Task: estimate the r2SCAN+U result for BaCu2O4 (Fmmm) (temperature: 300).
Answer: κL along c at 300 K (r2SCAN+U, phonon BTE) 6.06 W/(m K)

Task: estimate the r2SCAN+U result for PtTiO4 (Cmmm) (temperature: 300).
Answer: κL along c at 300 K (r2SCAN+U, phonon BTE) 44.97 W/(m K)